Computed values

Q: What does r²SCAN give for La2PdSiO6 [#10]?
A: The ΔH_f is -2.89 eV per atom.

Q: What does r²SCAN give for FeBe2B2 [#12]?
A: The ΔH_f is 0.03 eV per atom.

Q: What does r2SCANh give for Sr2Pt3O8 [R-3m]?
A: The ΔH_f is -1.48 eV per atom.

Task: estimate the r2SCAN+U result for MgSc2O4 [#2].
Answer: ΔH_f -3.61 eV per atom

Q: What does r²SCAN give for V5Mn2Zn3 [P4/mmm] (no spin)?
A: The ΔH_f is -0.07 eV per atom.

Q: What does r²SCAN give for Ag5Al [#65] (spin-paired calculation)?
A: The ΔH_f is -0.02 eV per atom.

Task: estimate the r²SCAN result for Er2Ga3N5 [Pca21] (no spin).
Answer: ΔH_f -1.14 eV per atom

Task: estimate the r²SCAN result for Fe2Al2Si3 [#12].
Answer: ΔH_f -0.20 eV per atom